Task: estimate the MACE-MPA-0 (machine-learned potential) result for orthorhombic Ca4TeSF4 (Cmmm, #65) ([010] axis strained uniaxially by -1.2%).
Answer: volume 18.3 A^3/atom

Q: What does DFT (LDA) give for hexagonal NbSi2 (P6/mmm, #191)?
A: The relative energy E_rel (reference: P6422 structure) is 505.6 meV per atom.

Q: What does OFR2 give for Au2In4Pb (I4mm) (remark: doubtful: it includes the strain energy of another functional's geometry)?
A: The heat of formation is -0.07 eV atom⁻¹.

Task: estimate the DFT-HSE06 result for trigonal ordered Cd0.625Hg0.375S (P3m1, #156) (P3m1-type order, 38% pairs of dissimilar atoms).
Answer: onset of the high-absorption region (α ≥ 10/μm) 2.655 eV, reflectance at 589 nm 19.76 %, 589 nm refractive index 2.549, optical extinction coefficient at a wavelength of 589 nm 0.333, 193 nm refractive index 2.260 and optical extinction coefficient at a wavelength of 193 nm 1.145

Task: estimate the GLLB-SC result for cubic AgBC4N4 (P-43m, #215).
Answer: calculated E_gap 7.51 eV

Q: What does rev-vdW-DF2 give for monoclinic In2Al2Ga2Te5Se (Cm, #8) ([010] axis strained uniaxially by +4.5%)?
A: The calculated Eg^dir is 0.388 eV.

Q: What does DFT-r2SCAN give for trigonal AgInTe2 (P3m1, #156) (-1.6% equibiaxial strain in (0001))?
A: The electronic DOS in a window of about ±0.2 eV centered on the Fermi energy is 0.119 states/eV per atom.

Q: What does optPBE-vdW give for trigonal Co7Pd2 (P-31m, #162)?
A: The electronic DOS in a window of about ±0.2 eV centered on the Fermi energy is 0.986 states/eV per atom, the electron spin polarization in an energy window around EF is -71.44 % and the maximum atom-resolved spin moment is 1.753 Bohr magnetons.

Task: estimate the DFT-r2SCAN result for CsAgF4 (P4/mmm).
Answer: ρ_calc 4.716 g/cm³, average nearest-neighbor distance 2.212 Å, unit-cell edge length a 4.179 Å, length of lattice vector c 6.387 Å and average Ag-site bond length (6 nearest neighbors) 2.048 Å

Task: estimate the EV93 result for tetragonal OCl2 (I41/amd, #141) (under an applied pressure of 1 GPa).
Answer: average electron effective mass 1.09 m_0

Q: What does PET-OMAD-S (machine-learned potential) give for trigonal In8N3As4P (P3m1, #156)?
A: The lowest ω_opt(Γ) (< 0 if imaginary) is 13.35 cm⁻¹.

Q: What does TM give for trigonal NbVSSe3 (P3m1, #156)?
A: The electronic DOS in a window of about ±0.2 eV centered on the Fermi energy is 0.565 states/eV per atom, the electron spin polarization in an energy window around EF is 5.56 % and the maximum atom-resolved spin moment is 0.929 Bohr magnetons.

Q: What does DFT-PBEsol give for MnCrP2 (P63/mmc)?
A: The polycrystalline transverse sound velocity is 4.458 km/s and the θD from the mean sound velocity is 644.3 K.

Task: estimate the r²SCAN+D3(BJ) result for trigonal Ta2SnS2Se4 (P3m1, #156).
Answer: heat of formation -0.69 eV atom⁻¹

Task: estimate the WC result for tetragonal La3Fe2O3P2 (I4/mmm, #139) (+4.5% shear deformation between [100] and [001]).
Answer: electronic DOS in a window of about ±0.2 eV centered on the Fermi energy 0.390 states/eV per atom

Q: What does PBEsol+DMFT give for monoclinic BaVO3 (P21/m, #11)?
A: The largest screened d-shell local moment in the paramagnetic phase is 0.996 Bohr magnetons and the maximum instantaneous local moment of a d shell is 1.585 Bohr magnetons.

Task: estimate the GFN1-xTB (tight binding) result for WC-type ZrSe (P-6m2).
Answer: second-order elastic constant C13 30.78 GPa, second-order elastic constant C33 96.31 GPa, second-order elastic constant C44 23.53 GPa, VRH Poisson's ratio 0.267, isotropic aggregate VP 3.697 km/s and polycrystalline transverse sound velocity 2.086 km/s

Q: What does DFT-r2SCAN give for tetragonal CsK2MnO4 (I-42m, #121) (remark: doubtful)?
A: The directionally averaged hole effective mass (harmonic mean) is 3.116 m_0.

Q: What does DFT-r2SCAN give for RaCr2Bi2 (I4/mmm)?
A: The electronic DOS in a window of about ±0.2 eV centered on the Fermi energy is 0.488 states/eV per atom and the maximum atom-resolved spin moment is 3.983 Bohr magnetons.

Q: What does WC give for trigonal CeAg3Sb2 (P-3m1, #164)?
A: The maximum atom-resolved spin moment is 0.880 Bohr magnetons.

Task: estimate the r²SCAN+D3(BJ) result for trigonal HfTiVS6 (P3m1, #156).
Answer: maximum atom-resolved spin moment 1.264 Bohr magnetons

Task: estimate the PET-MAD-S 1.6 (machine-learned potential) result for TaNb2Mo3 (P2/m).
Answer: Hill-averaged shear modulus GH 61.44 GPa, VRH Young's modulus 162.4 GPa, VRH Poisson's ratio 0.321, isotropic aggregate VP 4.652 km/s, polycrystalline transverse sound velocity 2.386 km/s and θD from the mean sound velocity 310.8 K

Task: estimate the DFT-PBEsol result for LiNaTa2O6 (Amm2).
Answer: volume 12.3 A^3/atom

Q: What does MACE-MPA-0 (machine-learned potential) give for CaHfO3 (R-3)?
A: The Hill-averaged shear modulus GH is 56.84 GPa, the VRH Young's modulus is 148.1 GPa, the second-order elastic constant C11 is 238.1 GPa, the second-order elastic constant C12 is 114.5 GPa, the second-order elastic constant C13 is 70.43 GPa and the second-order elastic constant C33 is 169.1 GPa.